{"formula": "intermetallic SrPdCuGa2", "sg": "I-4m2", "xc": "r2SCAN", "V_zz(Sr) [×10²¹ V/m²]": -2.58, "quadrupole asymmetry parameter for strontium": 0.00, "magnitude of the Sr quadrupole coupling constant [MHz]": 19.0, "frequency of the uppermost Sr NQR line [MHz]": 3.17, "V_zz(Pd) [×10²¹ V/m²]": 7.19, "quadrupole asymmetry parameter for palladium": 0.00}
{"formula": "LaCl2F", "sg": "C2/c", "xc": "r2SCAN", "energy above hull (E_hull) [meV/atom]": 20, "cohesive energy (E_coh) [eV atom⁻¹]": 5.20, "mass density [g/cc]": 3.94}